[HSE06 on r2SCAN geometries] amorphous In-Ga-Zn oxide (In:Ga:Zn = 1:1:4), O atom (bonded to 4 Zn; 2.74 Å from the defect) at an O vacancy holding one H (charge -1; as H on metal; the missing O was bonded to 4 Zn; nearest metals Zn at 1.1 Å, Zn at 1.6 Å, Zn at 2.2 Å, Zn at 3.2 Å and Zn at 3.3 Å) (remark: such values missed their lab check; a learned potential made the glass; metals trap two of the electrons, and in HSE06 such forms are almost never as stable as charge +1; includes a lasting rearrangement of the glass): quadrupole coupling C_Q of ¹⁷O = 3.43 MHz
[ωB97M-V//ωB97X-D3(BJ)] gas-phase dissociation SiMe2(iBu)⁻ → SiMe(iBu) + CH3⁻ (remark: not checked against measurements): dissociation energy at 0 K = 3.53 eV
[DD-PBE0 on HSE06 geometries] 4H-silicon carbide (P63mc), O_i-O_i, 4H polytype, charge +1, spin 1/2, about Cs symmetry, nucleus: C with 4 Si at 1.86 to 1.93 Å, 2.93 Å from the atom with the most spin (remark: this charge is never the stable one): isotropic ¹³C hyperfine coupling a = 12.9 MHz, axial ¹³C hyperfine coupling b (A∥ = a + 2b) = 2.52 MHz, net spin on the atom (in its Voronoi cell) = 0.023 electrons
[optB88-vdW//rev-vdW-DF2] dissociation of adsorbed CuF into adsorbed Cu and F on Cu(111) (remark: this method puts whole depositions too far uphill): reaction energy (each species adsorbed separately) = 0.03 eV
[r²SCAN] Si dangling bond back-bonded to three C atoms near the Al2O3/4H-SiC(0001) interface, 0.8 Å into the 4H-SiC from interface 1, the Si face, (0001), of 4H-SiC against Al2O3, total charge 0, reaction: Si• + H2 → Si-H + H (remark: one path at one site in one model; only H's modes are counted; the same calculation in HSE06 missed its lab check): zero-point correction to the forward barrier (with hydrogen) = -0.122 eV, zero-point correction to the forward barrier (with deuterium) = -0.086 eV, zero-point correction to the reverse barrier (with hydrogen) = -0.067 eV, zero-point correction to the reverse barrier (with deuterium) = -0.047 eV, zero-point correction to the reaction energy (with hydrogen) = -0.055 eV, zero-point correction to the reaction energy (with deuterium) = -0.039 eV
[r2SCAN+rVV10] non-crystalline Ta2O5, reaction Ta-O + NH3 → Ta-NH2 + H-O of one molecule with one Ta-O bond, at one 2.04 Å bond picked for a low transition state, with the attacked Ta bonded to 6 O, and the leaving O to 2 Ta at an angle of 159° to the bond (remark: a learned potential made the glass; other bonds change too; rough, as the saddle's unstable mode wasn't resolved; the attacked bond doesn't fully break; includes a lasting rearrangement of the glass; a higher saddle may lie on the way): zero-point correction to the transition-state energy (relative to the free gas and the empty glass) = 0.03 eV
[r²SCAN] a-GaZnO (Ga:Zn = 5:1), Ga atom (bonded to 4 O; 3.83 Å from the defect) at an O vacancy holding one H (charge +1; as H on metal; the missing O was bonded to 2 Ga and 1 Zn; nearest metals Ga at 1.9 Å, Ga at 2.0 Å, Ga at 3.2 Å, Ga at 3.3 Å and Zn at 3.5 Å) (remark: not checked against measurements; a learned potential made the glass; without the cell's charged background, about 0.2 eV higher per unit of positive charge; with the core hole its sign may differ): initial-state Ga 1s binding-energy shift (relative to its element's mean in the defect-free film) = 0.18 eV, initial-state Ga 1s binding-energy shift (relative to the same atom without the defect) = 0.02 eV
[r2SCAN+rVV10] methylated amorphous SiO2 (a model of SiOCH), with 2.8 Si-CH3 and 1.4 OH per nm², reaction O-H* + SiH(NMe2)3 → O-Si(NMe2)3* + H2 (SiH(NMe2)3 = tris(dimethylamino)silane), 1.45 nm² cell (remark: not checked against measurements; one patch of a glass that a learned potential made; the slab may have a lower form): reaction energy (from the separated reactants to the adsorbed products) = -1.84 eV, reaction energy (from the separated reactants to the separated products) = -1.75 eV, desorption energy of the gaseous product = 0.09 eV
[r²SCAN] rhombohedral yttrium oxyfluoride (R-3m), Mo_Y center: distance from the Mo atom to its nearest neighbour, O (charge -1) = 2.07 Å, displacement of the Mo atom from the lattice site (charge -1) = 0.74 Å, distance from the Mo atom to its nearest neighbour, O (charge -2) = 2.07 Å, displacement of the Mo atom from the lattice site (charge -2) = 0.93 Å, distance from the Mo atom to its nearest neighbour, O (charge -3) = 2.08 Å, displacement of the Mo atom from the lattice site (charge -3) = 1.06 Å
[optB88-vdW//r2SCAN+rVV10] amorphous Al2O3 with 7.2 OH/nm², reaction OctPO3H2 → C8H18O3P* + H* (by O-H scission; OctPO3H2 = octylphosphonic acid), 2.22 nm² cell (remark: r2SCAN+rVV10 missed its lab check on barriers; one patch of a glass that a learned potential made; other bonds change too; the slab has a lower form): transition-state energy (relative to the separated reactants) = -2.28 eV
[harmonic transition-state theory on RPBE//rev-vdW-DF2] the reaction H2O* + Cl* → HCl* + OH* on Co(0001): log10 of the forward rate constant in s⁻¹ (200 °C, per site at unit coverages) = 1.7, log10 of the forward rate constant in s⁻¹ (300 °C, per site at unit coverages) = 3.7, log10 of the forward rate constant in s⁻¹ (400 °C, per site at unit coverages) = 5.2, log10 of the backward rate constant in s⁻¹ (300 °C, per site at unit coverages) = 12.6
[r2SCAN-D4//ωB97X-D3(BJ)] process SiHBr(g) + e⁻ → SiBr(g) + H⁺(g) + 2e⁻ (remark: not checked against measurements): thermochemical threshold energy at 0 K = 16.54 eV
[ωB97X-D3(BJ)] transition state of the gas-phase reaction Ru(tmm)(CO)2 + C6H5OH → RuH(OC6H5)(tmm)(CO)2, triplet path; second reactant: a molecular model of a phenolic hydroxyl; surface modeled: an oxidised carbon mask, or a resist; tmm: trimethylenemethane: H-O distance (breaking bond) = 1.45 Å, H-O Mayer bond order (breaking bond) = 0.34, Ru-H distance (forming bond) = 1.70 Å, Ru-H Mayer bond order (forming bond) = 0.54, Ru-O distance (forming bond) = 2.13 Å, Ru-O Mayer bond order (forming bond) = 0.36
[RPBE ΔSCF on r2SCAN+rVV10 geometries] bare (110) face of RuAl, surface Ru atom (bonded to 6 Al and 4 Ru, and to C of the adsorbate; 0.2 Å above the adsorbate-free surface's top heavy atom) beside reacted CF3 (split into CF (on Ru) and 2 × F (on Al and Ru)), coverage 1.00 per nm² (remark: its lab check passed, but had no case like this; its calibration, in a metal, may not carry over; other products may be lower): core-level Ru 3d5/2 binding energy (from the Fermi level, calibrated to one measured line) = 279.88 eV
[r2SCAN+rVV10] isolated slab with 6 metal-atom layers built from bulk P42/nmc ZrO2 in the (001) orientation, indexed on a 3.6 × 3.6 × 5.2 Å cell, with 3 H2O taken up on each face per 26 Å² cell (remark: not checked against measurements; the film left that phase as it relaxed, and what it became depends on the search; some molecules are loosely bound and turn easily; sensitive to the arrangement of H): mean Bader charge of H2O bound to no cations (at the face with the higher vacuum level) = -0.01 e, mean bond length of H2O bound to 1 cation (at the face with the higher vacuum level) = 2.42 Å, mean Bader charge of H2O bound to 1 cation (at the face with the higher vacuum level) = 0.01 e
[LAK on r2SCAN geometries] reduced-density amorphous InGaZnO4 (ρ = 4.75 g cm⁻³), O atom (of a hydroxyl; neighbours Zn at 2.02 Å (which has 4 O), Zn at 2.12 Å (4 O), In at 2.15 Å (5 O); H at 0.978 Å; 0.98 Å from the defect) at interstitial H (charge +1; as a hydroxyl; nearest metals Zn at 2.3 Å, Zn at 2.4 Å, In at 2.6 Å, Zn at 2.7 Å and Ga at 2.9 Å) (remark: such values missed their lab check; a learned potential made the glass): quadrupole coupling C_Q of ¹⁷O = -5.97 MHz, field-gradient asymmetry η = 0.59
[r2SCAN+rVV10] one In atom on free-standing monolayer h-BN with a 21.8° tilt boundary of pentagons and heptagons, with B-B bonds, where it lands from below: Bader charge of In = 0.40 e, Hirshfeld moment of In = 0.42 μB, net spin moment = 1 μB, shortest In-B distance = 2.73 Å
[PBEsol on r2SCAN+rVV10 geometries] freestanding (100)-oriented rutile SnO2 (P42/mnm) film 6 cation layers thick, 2×1 cell, with 2 HF taken up on each face per 30 Å² cell (remark: not checked against measurements): surface energy (mean of both faces, relative to the crystal and free HF at 0 K) = -0.56 J/m², energy relative to the bulk rutile (P42/mnm) phase and free HF at 0 K = -175.4 meV per cation, energy change from the bare film (per HF taken up, negative if favorable) = -1.728 eV
[GGA-PBEsol] polar orthorhombic HfO2 (space group 29) with cation-site Sc at 6.25% and compensating O vacancies on 1.56% of the O sublattice, stress-free, one quasi-random Hf30Sc2O63 cell, single domain, axis 1 the long one and 3 along the polarization as counted from fluorite (remark: not checked against measurements): elastic constant C11 = 378 GPa, elastic constant C22 = 386 GPa, elastic constant C33 = 387 GPa, elastic constant C23 = 130 GPa, elastic constant C13 = 117 GPa, elastic constant C12 = 149 GPa
[HSE06 on r2SCAN geometries] a-InGaO (In:Ga = 1:1), O atom (neighbours Ga at 1.81 Å (which has 3 O), Ga at 1.96 Å (5 O), In at 2.19 Å (5 O); 3.11 Å from the defect) at an O vacancy (charge +1; the missing O was bonded to 1 In and 2 Ga; nearest metals Ga at 1.8 Å, Ga at 1.9 Å, In at 2.3 Å, In at 3.5 Å and Ga at 3.6 Å) (remark: not checked against measurements; a learned potential made the glass; this form is never the stable one in HSE06): isotropic ¹⁷O hyperfine coupling = -35.9 MHz, principal ¹⁷O hyperfine value (smallest in size) = -26.2 MHz, principal ¹⁷O hyperfine value (middle in size) = -26.7 MHz, principal ¹⁷O hyperfine value (largest in size) = -54.6 MHz
[r²SCAN] AlN (aluminum nitride) (P63mc), ordered alloy with magnesium at a site fraction x = 1/8 on the aluminum sublattice, wurtzite structure, neutral Al7MgN8 cell of symmetry P3m1, in tension along [0001], other stresses relaxed (remark: not checked against measurements; earlier instabilities weren't tested): ideal tensile strength (first peak of the true stress) = 38.4 GPa, engineering tensile strain at the peak stress = 15 %, change in the ideal tensile strength from the pure host's = -10.2 %
[r2SCAN+rVV10] polar o-phase (Pca21) HfO2 (111) film with 5 layers of metal ions and vacuum on both sides, polar axis c, with 2 × (F⁻ added on the positive face and O replaced by F on the negative face) per 45 Å² cell (remark: the same calculation in HSE06 missed its lab check; the k-mesh can miss a band edge): ionisation energy (from the bulk band edge, polarization's positive face) = 6.53 eV, ionisation energy (from the bulk band edge, polarization's negative face) = 6.48 eV
[HSE06-D3(BJ)//r2SCAN+rVV10 with a ωB97M-V cluster correction] Si(100)-(2×1) passivated with one Br per dimer atom (two per dimer), etch step (*Si)2SiBr2 → the surface without it + SiBr2(g) (SiBr2 leaving; once the site has reacted with 1 HBr), 1.18 nm² cell (remark: r2SCAN+rVV10 missed its lab check on desorption; includes the strain of a crowded layer): reaction energy (to the separated products) = 2.53 eV, desorption energy of the gaseous product = 0.69 eV
[r²SCAN] ZnO (space group P6_3mc) doped with 5.9×10²⁰ cm⁻³ of Sb replacing 1.39% of the Zn atoms, periodic array of neutral dopants, at the undoped r2SCAN lattice, site symmetry 3m, no spin-orbit coupling (remark: not checked against measurements; another form is close in energy, and other methods may prefer it): shift of the valence band edge on doping (aligned at the host's cores) = -0.008 eV, spectral weight kept by the valence band edge = 96 %, share of the valence band edge on Sb = 0.0 %, shift of the conduction band edge on doping (aligned at the host's cores) = 0.319 eV, spectral weight kept by the conduction band edge = 67 %, share of the conduction band edge on Sb = 10 %